First-principles data

At the HSE06 hybrid DFT level, the (100) surface plane of monoclinic MgZn5O6 [C2/m] (6.4-Å-thick slab) shows an ionization potential of 5.82 eV.
At the DFT (PBEsol) level, the (100) surface of BaSF [C2/m] (8.8 Å film) shows an ionization potential of 3.24 eV.